Computed values

At the HISS level, SrCa2Zn2 (Cmmm) shows an incompressibility of 23 GPa.